First-principles data

Task: estimate the GGA-PBEsol result for Ag3 Co1 Ni4 (space group #65).
Answer: calculated band gap E<sub>g</sub> 0.00 eV

Q: What does r²SCAN give for the La1 S3 Y1 (001) surface (space group #11) (15.6 Å film)?
A: The EA is 4.48 eV.